First-principles data

Na2H2S in C2/c was studied in DFT (PBEsol) (remark: without LO-TO splitting), where its highest optical phonon frequency at Γ equals 3918 1/cm.
Within PET-OMat-S (machine-learned potential), Al2CS in P-4m2 is found to have a c44 of 78.72 GPa, a ν (Hill average) of 0.250, a longitudinal acoustic velocity (polycrystalline average) of 8.741 km s⁻¹, an isotropic aggregate VS of 5.047 km s⁻¹ and a θD from elastic constants of 669.5 K.
chalcopyrite CdSiAs2 was studied in hybrid DFT (HSE06) (remark: doubtful: it includes the strain energy of another functional's geometry), where its E_form equals -0.21 eV/atom. Experiment gives CdSiAs2 (I-42d) a formation enthalpy of -74.5 kJ/mol.
Within hybrid DFT (HSE06), AuAlSrS3 in Cmcm is found to have a lowest Γ-point phonon frequency excluding acoustic modes (imaginary reported as negative) of -91.92 1/cm.
Within GFN1-xTB (tight binding), Ir7W in Fm-3m is found to have a lowest Γ-point phonon frequency excluding acoustic modes (imaginary reported as negative) of 61.05 1/cm.
Within hybrid DFT (HSE06), Hf2LaNaO6 in R3 (remark: doubtful) is found to have a harmonic mean of the directional hole effective masses of 3.763 mₑ.
Within DFT (PBEsol), Bi4Se3O4 in Amm2 is found to have an effective mass of electrons of 0.38 mₑ.
Within DFT (PBEsol), TiNH in F-43m is found to have a volume per atom of 8.3 Å³/atom.
KHBrI in Pm was studied in hybrid DFT (HSE06), where its theoretical E_gap equals 4.80 eV.
Within DFT (PBEsol), GaNiPdSc in F-43m is found to have a c44 of 57.20 GPa, a ν (Hill average) of 0.381, a longitudinal acoustic velocity (polycrystalline average) of 4.956 km s⁻¹, an isotropic aggregate VS of 2.170 km s⁻¹ and a θD from elastic constants of 299.1 K.
Within DFT (PBEsol), Ti3MoW2Ge2Si in Amm2 is found to have an E_form of -0.49 eV/atom.
Within DFT (PBEsol), CuPSe in Pnma is found to have an E_form of -0.14 eV/atom.
Sr2GeO4 in Ama2 (-2% biaxial strain in the (010) plane) was studied in DFT (PBEsol), where its lowest Γ-point phonon frequency excluding acoustic modes (imaginary reported as negative) equals 84.36 1/cm, its direction-averaged optical dielectric constant equals 3.462 and its n∞ (orientational average) equals 1.861.
SnY3Mg2 in P-3m1 was studied in hybrid DFT (HSE06), where its c33 equals 124.2 GPa, its c44 equals 28.51 GPa, its ν (Hill average) equals 0.239, its longitudinal acoustic velocity (polycrystalline average) equals 4.605 km s⁻¹, its isotropic aggregate VS equals 2.697 km s⁻¹ and its θD from elastic constants equals 298.3 K.
K4Na2AsBi in P-6m2 was studied in r²SCAN+rVV10, where its effective mass of electrons equals 0.11 mₑ.
Al2AgZr2 in P4/mbm was studied in DFT (PBEsol), where its E_form equals -0.39 eV/atom.
InGaZnO4 in R3m (at 10 GPa) was studied in WC, where its theoretical E_gap equals 1.39 eV. In the lab, InGaZnO4 (R-3m) at ambient pressure shows a band gap of 3.5 eV (single crystal).
Within DFT (PBEsol), α-ThSi2-type SrSi2 is found to have an average DOS within approximately ±0.2 eV of the Fermi level of 0.288 states/eV per atom, an isotropically averaged Drude plasma energy of 3.582 eV, an intraband plasma energy for polarisation parallel to the basal plane of 3.900 eV, a direction-averaged ρλ of 24.94 10⁻¹⁶ Ω m², a (ρλ)_ab of 21.71 10⁻¹⁶ Ω m² and a ρλ along the c-axis of 35.48 10⁻¹⁶ Ω m².
Within revTPSS, Ba2Al4Si3Sn in P-4m2 is found to have an E_form of -0.27 eV/atom.
InAl2MgSr2 in Cm was studied in DFT (PBEsol), where its average DOS within approximately ±0.4 eV of the Fermi level equals 0.479 states/eV per atom, its GH equals 26.07 GPa, its Young's modulus (Voigt–Reuss–Hill average) equals 64.16 GPa, its highest zone-center phonon frequency of the computed cell equals 278.2 1/cm, its enthalpy of mixing ΔH_mix from the Cm end members Sr2MgIn3 and Sr2MgAl3 equals 8.371 meV atom⁻¹ and its ν (Hill average) equals 0.231.
HfTiCAs in P63mc was studied in PET-MAD-S 1.6 (machine-learned potential), where its volume per atom equals 14.5 Å³/atom.
Tl2VF4 in I4/mmm (ε_biax = +1.6% in the (001) plane) was studied in DFT (r2SCAN), where its lowest Γ-point phonon frequency excluding acoustic modes (imaginary reported as negative) equals 32.34 1/cm.
Within hybrid DFT (HSE06), Ga6Cu2YLa in Amm2 is found to have a lowest Γ-point phonon frequency excluding acoustic modes (imaginary reported as negative) of 75.78 1/cm.
Within PET-OMat-S (machine-learned potential), MnAlSn in Pnma (+0.8% biaxial strain in the (001) plane) is found to have a lowest Γ-point phonon frequency excluding acoustic modes (imaginary reported as negative) of 86.78 1/cm.